{"formula": "Nd2GaTe", "sg": "Cmcm", "xc": "r2SCAN meta-GGA", "volume [Å³ per atom]": 29}
{"formula": "Sr3Au4Al4", "sg": "I-43m", "case": "(111) surface", "xc": "DFT (PBEsol)", "specific surface energy [J m-2]": 0.9}
{"formula": "(1 1 2)-oriented Bi₃In₃La₂ surface", "sg": "Pmmm", "xc": "r2SCAN meta-GGA", "remark": "on (112), O next to La, H to Bi", "EFS(H₂O dissociation, adjacent fragments, r²SCAN) [eV]": -0.34}
{"formula": "Ni₃Fe₂", "sg": "C2/m", "xc": "r2SCAN+rVV10", "shear modulus μ [GPa]": 78, "Young's modulus E [GPa]": 207}
{"formula": "RhBi₄Ge₅O₁₈", "sg": "Pm", "xc": "r2SCAN meta-GGA", "maximum local magnetic moment [Bohr magnetons]": 1.32, "volume magnetization μ0M [T]": 0.08}
{"formula": "magnesium aluminate spinel", "sg": "Fd-3m", "xc": "G0W0@r2SCAN", "theoretical Eg,dir − Eg (G0W0, no excitonic effects) [eV]": 0.00}
{"formula": "Li4GeS4", "sg": "Pnma", "xc": "r2SCAN+rVV10", "net magnetic moment μ [μB/atom]": 0.0}
{"formula": "CrNaF₄", "sg": "P2₁/c", "xc": "r2SCAN+U", "shear modulus μ [GPa]": 19, "Young's modulus E [GPa]": 51}
{"formula": "TiSmGe", "sg": "I4/mmm", "case": "no spin", "xc": "r2SCAN meta-GGA", "formation energy [eV per atom]": -0.7}
{"formula": "Mg(ClO₄)₂·2H₂O", "sg": "C2/m", "case": "S_Cl defect", "xc": "the study of a defect (r2SCAN+rVV10, against HSE06's band edges)", "defect formation energy E_f (EF at midgap, most favorable chemical potentials) [eV]": -0.57}
{"formula": "MoZnBa₂O₆", "sg": "R-3m", "xc": "r2SCAN+U", "formation energy [eV per atom]": -2.5}
{"formula": "Hf5Al2C3", "sg": "R-3m", "xc": "r2SCAN meta-GGA", "shear modulus μ [GPa]": 124, "Young's modulus E [GPa]": 293}
{"formula": "Mo4O11", "sg": "Pnma", "xc": "HSE06 hybrid DFT", "maximum local magnetic moment [Bohr magnetons]": 0.15, "volume magnetization μ0M [T]": 0.02}
{"formula": "Sc₃As₂Se", "sg": "Immm", "xc": "DFT (PBEsol)", "density ρ [g/cm³]": 5.10, "ΔE vs. competing phases [meV atom⁻¹]": -3, "DOS at EF [per eV per atom]": 0.29}
{"formula": "Ba2SiTe4", "sg": "P21/m", "xc": "HSE06 hybrid DFT", "theoretical Eg (direct) [eV]": 1.90, "theoretical electronic band gap Eg with SOC included [eV]": 1.67}
{"formula": "MoYN₂", "sg": "Pnma", "xc": "HSE06 hybrid DFT", "theoretical VBM–CBM gap [eV]": 0.0}